DFT results

compound; space group; system; functional; result; experimental value
CoSe2; P-3m1, trigonal; -; r²SCAN+rVV10; calculated band gap 0.00 eV; CoSe2 (phase not stated): band gap 0 eV (a metal, no gap)
CaPtZnSi2; I-4m2, tetragonal; -; r2SCAN; "interband ε2 (3 eV) 17; interband ε2 (5 eV) 6.8"; -
CsMnSbS3; Cmcm, orthorhombic; -; r²SCAN+rVV10; sizes of spin moments (with spin-orbit coupling, Mn) 4.06 μB; -
C12H9BrN2; P-1, triclinic; -; r²SCAN+rVV10; formation energy -0.02 eV per atom; -
Rh3Zn2Ga; Cmmm; -; r2SCAN; formation energy -0.60 eV per atom; -
Fe4Ni; Fmmm; -; r2SCAN; "elastic constant (C44) 25.8 GPa; elastic constant (C55) 126 GPa; elastic constant (C66) 117 GPa"; -
In2HfI6; R-3; -; r2SCAN; r2SCAN gap without the coupling 2.00 eV; -
Ba3Sc2Bi4; C2/m, monoclinic; -; r²SCAN+rVV10; "nearest neighbours (Sc–Bi) 2.79 Å; nearest neighbours (Ba–Bi) 3.47 Å"; -
Ti2V2Mo3; R-3m; -; r2SCAN; "electrons per atom (filled shells, Ti 3d) 2.9; band centre from the Fermi level (filled shells, Ti 3d) -1.65 eV; electrons per atom (filled shells, V 3d) 3.9; band centre from the Fermi level (filled shells, V 3d) -1.51 eV; electrons per atom (filled shells, Mo 4d) 5.4; band centre from the Fermi level (filled shells, Mo 4d) -2.21 eV"; -
C17H8AgF3N2O3S; P-1, triclinic; -; r²SCAN+rVV10; "mean Bader charge (Ag) 0.77 e; mean Bader charge (C) 0.22 e; mean Bader charge (O) -1.39 e; mean Bader charge (N) -1.33 e; mean Bader charge (H) 0.10 e; mean Bader charge (S) 3.51 e"; -
rock salt LaSb; -; recoil-free γ-ray resonance absorption by antimony-121; r²SCAN+rVV10; "isomer shift against InSb (Sb) 1.05 mm/s; quadrupole coupling (Sb) 0.00 mm/s"; -
MnTi3Sn2(PO4)6; R3, rhombohedral; -; r²SCAN+U; volume 13.2 Å³ per atom; -